According to rev-vdW-DF2, the Ni(CH3N(CH3)CH2CHN(CH3)CH3)Cl2/Ni(111) adsorption system (remark: some starts fell apart, so it may be short-lived) has a longest Ni-Cl bond length in the adsorbate of 2.33 Å.